According to HSE06 with spin–orbit coupling, In0.5625Ga0.4375As/GaAs0.5Sb0.5 on In0.6875Al0.3125As(001) has a barrier height for electrons going from In0.5625Ga0.4375As to GaAs0.5Sb0.5 of 0.454 eV, a barrier height for holes going from In0.5625Ga0.4375As to GaAs0.5Sb0.5 of -0.339 eV, a theoretical band gap Eg of In0.5625Ga0.4375As of 0.489 eV and a theoretical band gap Eg of GaAs0.5Sb0.5 of 0.605 eV.
According to r2SCAN+rVV10, the MoSe2/In2Se3-oct vdW heterojunction has an Eb of 15.41 meV/Å^2, an interlayer separation of 3.461 Å and an interface dipole of -0.175 eV.
At the r2SCAN+rVV10 with HSE06 band edges level, tetragonal Ga2AsP(100) [zincblende (110)] covered by cubic CuCl(110) (remark: this method missed its lab check) shows a barrier height for holes going from CuCl to Ga2AsP of -0.49 eV and a barrier height for electrons going from Ga2AsP to CuCl of 0.12 eV.
At the r2SCAN+rVV10 level, C2/m As2Te3(100) on P4mm PbTiO3(100) shows an ideal work of separation of 0.29 J m⁻², a shortest film–substrate distance of 2.92 Å and an interface dipole of -0.35 eV.
At the r²SCAN level, Se_Si substitutional impurity at the PtSi(001)∥Si(001) interface (sheet concentration of 0.84×10¹⁴ atoms/cm²) (remark: the Fermi level reaches a band edge; an idealized interface; this method failed its lab check) shows a change in the conduction-band Schottky barrier with dopant segregation (doped − undoped) of -0.29 eV.
At the r2SCAN+rVV10 level, a Sb(0001) coating on Ta3N5(011) shows an interface spacing of 1.77 Å.
According to r2SCAN+rVV10, P6222 NbGe2(10-10) on Ibam Ba2ZnSb2(010) has a shortest film–substrate distance of 2.93 Å and an interface dipole of 1.25 eV.
According to r2SCAN with HSE06 band edges, TaRh3 on ZnO(000-1) (remark: this method failed its lab check) has a ΦBn of -0.15 eV and a ΦBp of 2.65 eV.
At the r2SCAN+rVV10 level, P63/mmc MoSe2(0001) on P-4m2 AlInAs2(112) [zincblende (110)] shows an ideal work of separation of 0.26 J m⁻², a shortest film–substrate distance of 3.47 Å and an interface dipole of 0.02 eV.
At the HSE06 with spin–orbit coupling level, Si/Si0.6875Ge0.25Sn0.0625, coherently strained to (001)-oriented Si shows a barrier height for electrons going from Si to Si0.6875Ge0.25Sn0.0625 of 0.062 eV, a barrier height for holes going from Si to Si0.6875Ge0.25Sn0.0625 of -0.488 eV, a theoretical band gap Eg of Si of 1.123 eV and a theoretical band gap Eg of Si0.6875Ge0.25Sn0.0625 of 0.696 eV.
At the r2SCAN+rVV10 level, tetragonal LaOF(001)/fcc Rh(100) (remark: an idealized interface; this method failed its lab check) shows a clamped-ion interfacial 1/C of -0.9 m²/F and a frozen-ion interfacial contribution to the equivalent oxide thickness of -0.3 Å.
At the HSE06 with spin–orbit coupling level, MgS1−xSex (x = 0.5625)/CdxMg1−xS (x = 0.5625), coherently strained to (001)-oriented InP shows a barrier height for electrons going from MgS0.4375Se0.5625 to Cd0.5625Mg0.4375S of -0.806 eV, a barrier height for holes going from MgS0.4375Se0.5625 to Cd0.5625Mg0.4375S of -0.035 eV, a theoretical band gap Eg of MgS0.4375Se0.5625 of 3.729 eV and a theoretical band gap Eg of Cd0.5625Mg0.4375S of 2.887 eV.